Mo$_4$AuGeC$_2$ in P$\bar{6}$m2 by MS-B86bl → heat of formation 0.0 eV atom⁻¹
Fr$_9$Bi$_2$Sb in Immm by PET-MAD-S 1.6 (machine-learned potential) (remark: doubtful: it relaxed to a cell whose proportions differ from the given one's by over 8%) → heat of formation -0.3 eV atom⁻¹
Pd$_5$Mn$_2$Sb in I4/mmm by vdW-DF-cx (remark: not the ground state; doubtful: it includes the strain energy of another functional's geometry) → heat of formation -0.2 eV atom⁻¹
BaSrCa2As2O in I4mm by r²SCAN → heat of formation -2.0 eV atom⁻¹
Sr$_2$V$_2$O$_7$ in Cmcm by PBEsol → heat of formation -2.7 eV atom⁻¹
C$_6$H$_6$B$_2$F$_2$O$_4$ in P$\bar{1}$ by r2SCAN+D3(BJ) → heat of formation -1.0 eV atom⁻¹
Zn2SbMn3O8 in R-3m by HSE06 (remark: not the ground state) → heat of formation -1.7 eV atom⁻¹
Ba$_2$ZnSO$_6$ in R$\bar{3}$m by HSE06 → heat of formation -1.9 eV atom⁻¹
Lu$_2$Ni$_3$MnGe$_4$ in P$\bar{4}$m2 by LDA (remark: doubtful: it includes the strain energy of another functional's geometry) → heat of formation -0.6 eV atom⁻¹
Pt$_7$Al in Fm$\bar{3}$m by SCAN+rVV10 (remark: doubtful: it includes the strain energy of another functional's geometry) → heat of formation -0.4 eV atom⁻¹
Ge$_3$SnS$_3$Te in Amm2 by LDA (remark: doubtful: it includes the strain energy of another functional's geometry) → heat of formation -0.2 eV atom⁻¹
La$_4$PTe$_2$S in P2/m by r²SCAN → heat of formation -2.0 eV atom⁻¹
Sn$_3$Si$_4$C$_5$ in P3m1 by HSE06 (remark: doubtful: it includes the strain energy of another functional's geometry) → heat of formation 0.9 eV atom⁻¹
Ti3Se5 in C2/c by r²SCAN → heat of formation -1.3 eV atom⁻¹
Ba$_3$Ta$_2$O$_3$S$_4$ in P6$_3$ by r2SCAN+rVV10 (remark: doubtful: it includes the strain energy of another functional's geometry) → heat of formation -2.5 eV atom⁻¹
Sr$_2$Ta$_3$O$_8$ in C2/m by r²SCAN → heat of formation -3.0 eV atom⁻¹
Sc$_5$InN$_6$ in P4/mmm by PET-OMat-S+D3(BJ) (machine-learned potential) → heat of formation -1.7 eV atom⁻¹
Ta3NbAl12 in Im-3m by PBEsol → heat of formation -0.2 eV atom⁻¹
BaSnAs in P2$_1$/m by PBEsol (remark: doubtful: it relaxed to a cell whose proportions differ from the given one's by over 8%) → heat of formation -0.6 eV atom⁻¹
Nb$_6$AgHg$_3$ in Amm2 by vdW-DF2 (remark: doubtful: it includes the strain energy of another functional's geometry) → heat of formation 0.2 eV atom⁻¹
CdZn$_5$ in P$\bar{6}$2m by PET-MAD-S 1.6 (machine-learned potential) (remark: doubtful: it relaxed to a cell whose proportions differ from the given one's by over 8%) → heat of formation 0.0 eV atom⁻¹
PCl5 in P4/nmm by rev-vdW-DF2 → heat of formation -0.7 eV atom⁻¹ [measured: PCl5 (P4/n): formation enthalpy -443.5 kJ/mol (298 K)]
TiPt$_4$Cu in F$\bar{4}$3m by LDA → heat of formation -0.2 eV atom⁻¹
InAl$_4$PAs$_4$ in Imm2 by SCAN (remark: doubtful: it includes the strain energy of another functional's geometry) → heat of formation -0.6 eV atom⁻¹
CrWPt$_6$ in P$\bar{6}$m2 by LDA (remark: doubtful: it includes the strain energy of another functional's geometry) → heat of formation -0.2 eV atom⁻¹
SrCa$_6$ in R$\bar{3}$ by PET-OMat-S (machine-learned potential) → heat of formation 0.0 eV atom⁻¹
BaSr$_2$MgTe$_4$ in P2/m by PBEsol → heat of formation -1.4 eV atom⁻¹
CCl$_3$F$_3$Pb in C2/m by r2SCAN+rVV10+SOC → heat of formation -1.2 eV atom⁻¹
FeNi3 in I4/mmm by SevenNet-l3i5 (machine-learned potential) → heat of formation -0.1 eV atom⁻¹
NiCu$_4$Ag$_4$ in I4/mmm by r2SCAN+rVV10 (remark: doubtful: it includes the strain energy of another functional's geometry) → heat of formation 0.2 eV atom⁻¹
Ag3In2 in P-3m1 by r2SCAN-L (remark: doubtful: it includes the strain energy of another functional's geometry) → heat of formation 0.0 eV atom⁻¹
Fe$_2$Ir$_4$GaAl in P4/mmm by r2SCAN-L → heat of formation -0.4 eV atom⁻¹